{"formula": "Al1 Co1 Pt2", "sg": "P4/mmm, no. 123", "xc": "r²SCAN+SOC", "magnetization M [μB/atom]": 0.51}
{"formula": "Fe4Pt5", "sg": "I4/mmm", "xc": "r²SCAN+rVV10", "magnetization M [μB/atom]": 1.65}
{"formula": "Co1 Ga1 Hf1 Mg1", "sg": "F-43m, no. 216", "case": "constrained to the MgHfRhGa lattice", "xc": "LDA", "magnetization M [μB/atom]": 0.00}
{"formula": "Mo1 Se4 V1", "sg": "P-6m2, no. 187", "case": "constrained to the MoVS4 lattice", "xc": "SCAN", "magnetization M [μB/atom]": 0.16}
{"formula": "Hf1 S3 Se3 V2", "sg": "P3m1, no. 156", "xc": "rVV10", "magnetization M [μB/atom]": 0.23}
{"formula": "V3GaO8", "sg": "Cm", "case": "-3.6% uniaxial strain along [010], other dimensions held", "xc": "HSE06", "magnetization M [μB/atom]": 0.17}
{"formula": "copper bismuth oxide", "sg": "P4/ncc, no. 130", "xc": "HSE06", "remark": "not the ground state", "magnetization M [μB/atom]": 0.14}
{"formula": "Ba2 Ir1 O6 Zn1", "sg": "Fm-3m, no. 225", "case": "+1% biaxial strain parallel to (001)", "xc": "HSE06", "remark": "not the ground state", "magnetization M [μB/atom]": 0.30}
{"formula": "Co4 Mn3 Pb1", "sg": "I4/mmm, no. 139", "xc": "r²SCAN+rVV10", "magnetization M [μB/atom]": 1.66}
{"formula": "SRO", "sg": "Imma, no. 74", "xc": "LDA", "magnetization M [μB/atom]": 0.30, "expt.": "SrRuO3 (perovskite): saturation moment per atom = 0.32 μB (approximate, ground state)"}
{"formula": "Cu2Ge3O8", "sg": "C2/m", "xc": "PBEsol", "remark": "not the ground state; doubtful: two programs disagree under PBEsol", "magnetization M [μB/atom]": 0.15}
{"formula": "Cd2 I6 Mn1", "sg": "P-31m, no. 162", "xc": "optB86b-vdW", "magnetization M [μB/atom]": 0.56}